| formula | space group | case | method | AMSET hole mobility along the second-best axis at 300 K [cm²/Vs] | ratio of POP to total scattering rate for holes in the pristine crystal at T = 300 K [%] | Fröhlich scattering rate for holes in the pristine material at 300 K [per ps] | μ_h (p = 10¹⁹ cm⁻³, 300 K, AMSET) [cm²/Vs] | AMSET electrical conductivity at 300 K for a hole concentration of 10¹⁹ cm⁻³ [S/cm] | p-type PF_max (AMSET, best axis, 300 K) [μW/(cm K²)] |
|---|---|---|---|---|---|---|---|---|---|
| karrooite (MgTi2O5) | Cmcm | temperature: 300, carriers: holes, doping: 19 | r²SCAN+U | 9 | 90 | 36.5 | 15 | 24 | 27.0 |